Calculated properties

Calculations on the reaction GeH4(g) → GeH3* + H* (dissociative adsorption) at the two atoms of one dimer (bare Si and bare Si) on biaxially strained (−1.5%) clean Si(001)-(2×1) (2.29 nm² surface cell) with r2SCAN+rVV10 (remark: not checked against measurements) yield an adsorption energy before reaction, E(adsorbed) − E(separated) of -0.46 eV and a reaction energy ΔE, separated reactants → product of -2.38 eV.